Calculated properties

With RPBE on r2SCAN+rVV10 geometries, we obtain for a ferroelectric o-phase (Pca21) ZrO2 (111) layer between two grounded Ru (0001) contacts (6 cation planes thick, hcp Ru strained to fit the film, abrupt single-domain model, polarization counted from cubic fluorite, with 1 O removed for each outermost cation at its top interface, polarized away from the top interface) (remark: not checked against measurements) an out-of-plane electric field Ez inside the film (negative if antiparallel to P) of 2.3 MV/cm. Calculations on an O atom (bonded to 3 In and 1 Ga; 3.01 Å from the defect) at an O vacancy with one H 3.6 Å away (charge -1; as H on metal; the missing O was bonded to 2 In and 1 Ga; the metals nearest to the vacant site are Zn at 1.5 Å, In at 1.9 Å, Zn at 2.1 Å, Zn at 2.6 Å and Ga at 3.0 Å) in a-InGaZnO4 (cooling rate 270 K/ps) with LAK on r2SCAN geometries (remark: such values missed their lab check; a learned potential made the glass; metals trap two of the electrons, and in HSE06 such forms are almost never as stable as charge +1; includes a lasting rearrangement of the glass) yield a ¹⁷O QCC (C_Q) of 1.97 MHz. Calculations on the reaction Ni(iPr-amd)2* → Ni(iPr-amd)* + iPr-amd* on Ni/Si-terminated NiSi(111) precovered with 1.3 N(CH3)2 per nm² (1.54 nm² cell, iPr-amd: N,N'-diisopropylacetamidinate) with harmonic transition-state theory on RPBE//rev-vdW-DF2 (remark: the layer rearranges into a higher form than its reference, and a lower one may exist; the surface itself rearranges; DFT didn't follow the whole path; may be too fast, as any rise to the separated fragments isn't counted; the reactant is unbound in this method, so this means little) yield a log10 kf(200 °C) in s⁻¹ of 5.8, a log10 kf(300 °C) in s⁻¹ of 6.9 and a log10 kf(400 °C) in s⁻¹ of 7.7. With vdW-DF2, we obtain for a trimethylindium molecule adsorbed on the bare (100) surface of TiC (coverage 0.82 per nm², reacted: split into InC2H6 (on C) and CH3 (on C and Ti), 1 In-C bond opened) (remark: the same calculation in r2SCAN+rVV10 missed its lab check; other products may be lower) a reactive adsorption energy E_ads vs. gas-phase adsorbate (more negative = stronger binding) of -0.96 eV.